| Crystal | Symmetry | Case | Theory | Result |
|---|---|---|---|---|
| K2Sc6Se9 | P-31m | (0001) surface | r2SCAN meta-GGA | vacuum work function 0.90 eV |
| TaO(AsO4) | Pca21 | - | r2SCAN meta-GGA | cell volume per atom 15.1 Å^3/atom |
| Ni6Cu3Ga2Si (nickel copper gallium silicide) | I4/mmm | (116) slab | r2SCAN meta-GGA | DFT-r2SCAN adsorption energy of atomic carbon 2.50 eV; E_ads of CH3 (r2SCAN) 0.31 eV; ΔE(C*) − ΔE(CH3*) computed with r2SCAN 2.19 eV |
| Be5Ge2Si3N10 | C222 | - | r2SCAN meta-GGA | ρ 3.99 g/cm³; signed distance to the hull of all other phases (positive above) 10 meV/atom; energy of cohesion 5.57 eV atom⁻¹ |
| Pb2TiOF6 | C2/m | - | HSE06 hybrid DFT | calculated Eg 4.36 eV |
| Ba4Al9 | I4/mmm | face: (0 0 1) | r²SCAN, with faces that a learned potential relaxed and DFT didn't | energy of formation of a 5 nm nanocrystal based on surface slabs optimised with an ML potential instead of DFT 0.104 eV atom⁻¹ |
| MnSbS2Br | C2/m | (312) surface | r²SCAN+U+rVV10 | surface energy σ 0.43 J/m^2 |
| Rh2Ge3Te3 | R-3 | - | r2SCAN meta-GGA | total magnetic moment per atom 0.00 μB/atom |
| Al3RuO6 (aluminum ruthenium oxide) | R32 | - | r2SCAN meta-GGA | B0 256 GPa |
| intermetallic Hf2Pd4Pt9 | Cmmm | - | r2SCAN meta-GGA | cell volume per atom 15.7 Å^3/atom |
| intermetallic Ca6Au5 | Immm | - | r2SCAN meta-GGA | cell volume per atom 25.5 Å^3/atom |
| AuMo2N3 | P-6m2 | - | r2SCAN meta-GGA | elastic shear modulus 123 GPa; Young modulus 323 GPa |